First-principles data

gas-phase silylation reaction WOCl4 + SiH4 → WO(SiH3)Cl3 + HCl by r2SCAN-D4//ωB97X-D3(BJ) (ωB97X-V for some structures) (remark: not checked against measurements) => enthalpy barrier at 298 K with respect to the free reactants on the singlet potential energy surface 120.8 kJ mol⁻¹
gas-phase reaction AlH2Cp → AlH + CpH by rev-vdW-DF2//PBE0-D3(BJ) (remark: the same calculation in ωB97M-V missed its lab check on main-group barriers; the saddle lies below the separated products; a bond opens before this saddle, over an unknown barrier) => one-step enthalpy of activation, 298 K 182.0 kJ mol⁻¹
exchange reaction Co(CH2CHCH2)(CO)3(g) + SiH2Cl2(g) → CoCl(CO)3(g) + SiH2ClCH2CHCH2(g) by r2SCAN-D4//ωB97X-D3(BJ) (remark: not checked against measurements) => TS enthalpy relative to isolated reactants (triplet surface, T = 298 K) 177.2 kJ mol⁻¹
gas-phase reaction NH2CH2CH2NH2 → CH2CHNH2 + NH3 by PBE0-D3(BJ) (remark: the same calculation in ωB97M-V missed its lab check on main-group barriers) => one-step enthalpy of activation, 298 K 287.9 kJ mol⁻¹, activation entropy at 298 K and 1 bar (one step) 3 J/(mol K)
gas-phase reaction SnH3(SH) → SnH2 + H2S by CCSD(T)//PBE0-D3(BJ) (remark: not checked against measurements) => Δ‡H at 298 K (one step) 180.6 kJ mol⁻¹
gas-phase reaction V(OEt)4 + H2O → V(OH)(OEt)3 + EtOH by r2SCAN-D4//PBE0-D3(BJ) (remark: not checked against measurements; the saddle lies below the separated products; the barrier from the reactants' complex may be much higher) => H_TS − ΣH(separated reactants) at 298 K, one step 4.1 kJ mol⁻¹
gas-phase reaction InH2(NEtMe) → InH2(NHMe) + C2H4 by PBE0-D3(BJ) (remark: not checked against measurements) => Δ‡H at 298 K (one step) 264.4 kJ mol⁻¹, entropy of activation at 298 K and 1 bar (one step) 11 J/(mol K)
gas-phase reaction InH2(NHMe) → InH3 + HN=CH2 by ωB97M(2)//PBE0-D3(BJ) (remark: not checked against measurements) => Δ‡H at 298 K (one step) 145.2 kJ mol⁻¹
gas-phase reaction MoO2F2 + NH3 → MoO2F(NH2) + HF by ωB97M(2)//PBE0-D3(BJ) (remark: not checked against measurements; the saddle lies below the separated products; the barrier from the reactants' complex may be much higher) => H_TS − ΣH(separated reactants) at 298 K, one step 39.8 kJ mol⁻¹
gas-phase reaction Mn(MeCp)(CO)3 + HF → MnF(CO)3 + MeCpH by PBE0-D3(BJ) (remark: not checked against measurements; the saddle lies below the separated products; the barrier from the reactants' complex may be much higher) => H_TS − ΣH(separated reactants) at 298 K, one step 150.6 kJ mol⁻¹, entropy of the transition state relative to the separated reactants at 298 K and 1 bar, single step -130 J/(mol K)
formation of Ti(N(CH3)2)Cl3 and SiH3Cl from TiCl4 and SiH3N(CH3)2 by gas-phase ligand exchange by r2SCAN-D4//ωB97X-D3(BJ) (remark: not checked against measurements) => enthalpy barrier at 298 K with respect to the free reactants on the singlet potential energy surface 34.5 kJ mol⁻¹
gas-phase reaction SiH3OCH(CH3)2 → CH3C(CH3)O + SiH4 by rev-vdW-DF2//PBE0-D3(BJ) (remark: the same calculation in ωB97M-V missed its lab check on main-group barriers) => one-step enthalpy of activation, 298 K 254.1 kJ mol⁻¹
exchange reaction Nb(CH3)3Cl2(g) + SiH2Cl2(g) → Nb(CH3)2Cl3(g) + SiH2ClCH3(g) by ωB97M-V//ωB97X-D3(BJ) (remark: not checked against measurements) => enthalpy barrier at 298 K with respect to the free reactants on the singlet potential energy surface 139.6 kJ mol⁻¹
gas-phase reaction GeH3(NiPr2) → GeH3(NHiPr) + propene by PBE0-D3(BJ) (remark: not checked against measurements) => Δ‡H at 298 K (one step) 258.3 kJ mol⁻¹, entropy of activation at 298 K and 1 bar (one step) -5 J/(mol K)
exchange reaction Ni(CH2CHCH2)2(g) + SiH2Cl2(g) → Ni(CH2CHCH2)Cl(g) + SiH2ClCH2CHCH2(g) by PBE0-D3(BJ)//ωB97X-D3(BJ) (remark: not checked against measurements) => enthalpy barrier at 298 K with respect to the free reactants on the singlet potential energy surface 66.9 kJ mol⁻¹
gas-phase oxygen transfer MoO2(acac)2 + CO → MoO(acac)2 + CO2, acac: acetylacetonate by ωB97M-V//ωB97X-D3(BJ) (remark: this method missed its lab check on activation energies; spin-contaminated) => enthalpy barrier at 298 K with respect to the free reactants on the singlet potential energy surface 131.6 kJ mol⁻¹
the gas-phase reaction SiClI3 → SiClI + I2 by r2SCAN-D4//ωB97M-V (remark: the same calculation in ωB97M-V missed its lab check on main-group barriers; the saddle lies below the separated products) => one-step enthalpy of activation, 298 K 274.0 kJ mol⁻¹
gas-phase reaction InMe2(NEtMe) → InHMe2 + MeN=CHMe by r2SCAN-D4//PBE0-D3(BJ) (remark: not checked against measurements) => Δ‡H at 298 K (one step) 113.6 kJ mol⁻¹
the gas-phase ligand exchange TiI4 + Si2H6 → TiHI3 + SiH3SiH2I by r2SCAN-D4//ωB97X-D3(BJ) (remark: not checked against measurements) => enthalpy barrier at 298 K with respect to the free reactants on the singlet potential energy surface 107.3 kJ mol⁻¹
the gas-phase reaction SiI3OCH3 → SiIOCH3 + I2 by ωB97M(2)//PBE0-D3(BJ) (remark: the same calculation in ωB97M-V missed its lab check on main-group barriers; the program warned about an electronic state) => one-step enthalpy of activation, 298 K 312.0 kJ mol⁻¹
gas-phase reaction Mo(MeCp)(CO)(NO) + cyclo[NHSiH2NHSiH2] → MoH(cyclo[NSiH2NHSiH2])(MeCp)(CO)(NO), second reactant: a molecular model of a silazane ring of two Si; surface modeled: silicon nitride by PBE0-D3(BJ)//ωB97X-D3(BJ) (remark: not checked against measurements; a structure keeps a stray imaginary mode) => enthalpy barrier at 298 K with respect to the free reactants on the singlet potential energy surface -33.1 kJ mol⁻¹
the gas-phase reaction Cu(dmap)2 + H2O → Cu(OH)(dmap) + Hdmap, dmap: 1-dimethylamino-2-propoxo by ωB97M-V//PBE0-D3(BJ) (remark: not checked against measurements; the saddle lies below the separated products; the barrier from the reactants' complex may be much higher) => H_TS − ΣH(separated reactants) at 298 K, one step 1.5 kJ mol⁻¹, activation Gibbs energy ΔG‡ at 298 K and 1 bar for a single step, with separated reactants as the zero of energy 49 kJ mol⁻¹, activation Gibbs energy ΔG‡ at 500 K and 1 bar for a single step, with separated reactants as the zero of energy 82 kJ mol⁻¹, activation Gibbs energy ΔG‡ at 700 K and 1 bar for a single step, with separated reactants as the zero of energy 114 kJ mol⁻¹
gas-phase reaction SiH3(NHiPr) → SiH2 + iPrNH2 by CCSD(T)//PBE0-D3(BJ) (remark: not checked against measurements) => Δ‡H at 298 K (one step) 286.8 kJ mol⁻¹
gas-phase silylation CoCp2 + SiH4 → Co(SiH3)Cp + CpH by ωB97M-V//ωB97X-D3(BJ) (remark: not checked against measurements) => Δ‡H at 298 K (quartet path, vs. separated reactants) 166.4 kJ mol⁻¹
the gas-phase reaction Si2Cl6 + HF → SiFCl3 + SiHCl3 by PBE0-D3(BJ) (remark: not checked against measurements; the barrier from the reactants' complex may be much higher) => H_TS − ΣH(separated reactants) at 298 K, one step 167.2 kJ mol⁻¹, entropy of the transition state relative to the separated reactants at 298 K and 1 bar, single step -136 J/(mol K)
gas-phase reaction MoCl5 + C6H5OH → Mo(OC6H5)Cl4 + HCl, second reactant: a molecular model of a phenolic hydroxyl; surface modeled: an oxidised carbon mask, or a resist by ωB97M-V//ωB97X-D3(BJ) (remark: not checked against measurements) => H(TS) − H(separated reactants) at 298 K on the doublet (S = 1/2) surface 10.8 kJ mol⁻¹
the gas-phase reaction Sn(iPr)4 → SnH(iPr)3 + propene by CCSD(T)//PBE0-D3(BJ) (remark: not checked against measurements) => Δ‡H at 298 K (one step) 314.1 kJ mol⁻¹
gas-phase reaction Ir(Me-amd)(cod) + NH3 → Ir(NH2)(cod) + HMe-amd, Me-amd: N,N'-dimethylacetamidinato, cod: 1,5-cyclooctadiene by CCSD(T)//PBE0-D3(BJ) (remark: not checked against measurements; the saddle lies below the separated products; the reactants first form a complex; the barrier from the reactants' complex may be much higher) => H_TS − ΣH(separated reactants) at 298 K, one step -7.8 kJ mol⁻¹
gas-phase reaction Hf(CH3O)3Cp + Si(OH)(NH2)3 → Hf(OSi(NH2)3)(CH3O)2Cp + CH3OH, second reactant: a molecular model of a silanol on nitride; surface modeled: silicon nitride by r2SCAN-D4//ωB97X-D3(BJ) (remark: not checked against measurements; the saddle lies below the separated products) => enthalpy barrier at 298 K with respect to the free reactants on the singlet potential energy surface -38.5 kJ mol⁻¹
gas-phase reaction Hf(NMe2)4 → HfH(NMe2)3 + MeN=CH2 by r2SCAN-D4//PBE0-D3(BJ) (remark: not checked against measurements; the saddle lies below the separated products) => Δ‡H at 298 K (one step) 170.4 kJ mol⁻¹
gas-phase reaction C6H5NH2 + Si(NH2)(OSiH3)3 → NH3 + Si(OSiH3)3(NHC6H5), second reactant: a molecular model of an amino group on oxide; surface modeled: silicon oxynitride by r2SCAN-D4//ωB97X-D3(BJ) (remark: not checked against measurements) => enthalpy barrier at 298 K with respect to the free reactants on the singlet potential energy surface 100.4 kJ mol⁻¹
the gas-phase reaction InCp + NH3 → In(NH2) + CpH by ωB97M(2)//PBE0-D3(BJ) (remark: not checked against measurements; the saddle lies below the separated products; the barrier from the reactants' complex may be much higher) => H_TS − ΣH(separated reactants) at 298 K, one step 117.9 kJ mol⁻¹